When MgZr<sub>3</sub>C in Pm-3m, No. 221 is calculated with MACE-MPA-0 (machine-learned potential), the enthalpy of formation is -0.31 eV per atom.

When SrPd<sub>2</sub>Ga in R-3m, No. 166 is calculated with DFT (LDA), the atomic volume is 20.6 Å³ per atom.

When CaCuO2 in P4/mmm (+1% uniaxial strain along [100]) is calculated with hybrid DFT (HSE06), the atomic volume is 11.8 Å³ per atom.

We ran DFT (r2SCAN) on HgMg<sub>3</sub>S<sub>3</sub>Se in R3m, No. 160 (remark: without LO-TO splitting) and found that its maximum zone-center phonon frequency (no LO-TO splitting) is 388 cm^-1.

We ran hybrid DFT (HSE06) on chalcopyrite AgAlTe<sub>2</sub> and found that its unit-cell parameter a is 6.385 Å, its cell length c is 12.10 Å, its density is 5.254 g/cm3 and its avg. NN distance r<sub>NN</sub> is 2.675 Å. When AgAlTe2 (I-42d) is measured, a = 6.3, c = 11.84 Å (chalcopyrite, 298 K).

When Ni<sub>3</sub>In<sub>2</sub>Bi in P6/mmm, No. 191 is calculated with SCAN+rVV10, the enthalpy of formation is -0.08 eV per atom.

When CoRu7 in Fm-3m is calculated with DFT (LDA), the DOS within ~0.2 eV of E<sub>F</sub> is 0.954 states/eV per atom.

When Mg<sub>3</sub>BN<sub>3</sub> in P4/mmm, No. 123 (under biaxial strain of -3% in the (001) plane) is calculated with hybrid DFT (HSE06), the calculated electronic band gap is 1.59 eV.

When MgWRh<sub>2</sub> in Cmmm, No. 65 is calculated with r²SCAN+rVV10, the DOS within ~0.4 eV of E<sub>F</sub> is 0.567 states/eV per atom.

We ran DFT (PBEsol) on CuGePS in R3m, No. 160 and found that its B<sub>0</sub> is 88 GPa.

We ran BEEF-vdW on ordered Sc<sub>0.5</sub>Al<sub>0.5</sub>N in R3m, No. 160 (under biaxial strain of +1% in the (0001) plane) and found that its strain energy E<sub>s</sub> is 2.359 meV atom⁻¹ and its average in-plane stress (tensile positive) is 3.046 GPa.

We ran hybrid DFT (HSE06) on NiAs-type SnCu in P6<sub>3</sub>/mmc, No. 194 (+2.4% biaxial (10-10) strain at constant perpendicular cell length) and found that its strain energy E<sub>s</sub> is 12.05 meV atom⁻¹ and its average in-plane stress (tensile positive) is 3.859 GPa.